zinc-blende CdTe in F-43m, Ge on Cd's site, in its lowest form at each charge by DFT (r2SCAN) (remark: not checked against measurements) => (1+/0) defect level above the top of the valence band 0.51 eV, pressure coefficient of ε(+1/0) − E_V 20 meV/GPa, rate of change with pressure of E_C − E_T for the (+1/0) level 59 meV/GPa; vs experiment: CdTe (F-43m): defect level below the conduction band 0.95 eV (for Ge, deep donor, Cd site)
wurtzite GaN with Be on 4.17% of the cation sites and Hf on 4.17% of the cation sites, stress-free, one quasi-random Ga44Be2Hf2N48 cell by hybrid DFT (HSE06) (remark: not checked against measurements) => longitudinal sound velocity v_33^D 7.83 km/s